SmCa3Sb3 (space group Cc) / hybrid DFT (HSE06) (remark: 4f levels left out) / theoretical energy band gap: 0.86 eV